Simulation summary

Calculations on the gas-phase dissociative electron attachment e⁻ + Mg(OH)(hfac) → Mg(OH)⁻ + hfac (hfac: hexafluoroacetylacetonato) with PBE0-D3(BJ)//ωB97X-D3(BJ) (remark: not checked against measurements) yield a 0 K thermochemical threshold energy of 4.13 eV. With B2GP-PLYP-D3(BJ)//ωB97X-D3(BJ), we obtain for the gas-phase ion-pair formation e⁻ + AsH(NEt2)2 → AsH(NEt2)⁻ + NEt2⁺ (rearranged) + e⁻ (remark: not checked against measurements) a 0 K thermochemical threshold energy of 6.43 eV. Calculations on gas-phase CO⁺ formation via e⁻ + Cr(CO)5(PF3) → Cr(CO)4(PF3) + CO⁺ + 2e⁻ with B2GP-PLYP-D3(BJ)//ωB97X-D3(BJ) (remark: not checked against measurements) yield a 0 K thermochemical threshold energy of 16.15 eV. Calculations on the gas-phase dissociative ionization e⁻ + WO2(OtBu)2 → WO(OtBu)2 + O⁺ + 2 e⁻ with PBE0-D3(BJ)//ωB97X-D3(BJ) (remark: not checked against measurements) yield a 0 K thermochemical threshold energy of 20.78 eV. Calculations on the gas-phase dissociative ionization e⁻ + Ge(hmds)(OH) → Ge(hmds) + OH⁺ + 2 e⁻ (hmds: bis(trimethylsilyl)amido) with ωB97M-V//ωB97X-D3(BJ) (remark: not checked against measurements) yield a 0 K thermochemical threshold energy of 17.35 eV. With CCSD(T)//ωB97X-D3(BJ), we obtain for the gas-phase dissociative electron attachment e⁻ + ZnMe(SiCl3) → ZnMe⁻ + SiCl3 (remark: not checked against measurements) a 0 K thermochemical threshold energy of 2.34 eV. With ωB97M-V//ωB97X-D3(BJ), we obtain for the electron-induced heterolysis La(NCO)3 → La(NCO)2⁺ + NCO⁻ in the gas phase (remark: not checked against measurements) a 0 K thermochemical threshold energy of 7.45 eV. With PBE0-D3(BJ)//ωB97X-D3(BJ), we obtain for the gas-phase dissociative electron attachment e⁻ + Se(NH2)(NEt2) → Se(NEt2) + NH2⁻ (remark: not checked against measurements) a 0 K thermochemical threshold energy of 1.58 eV.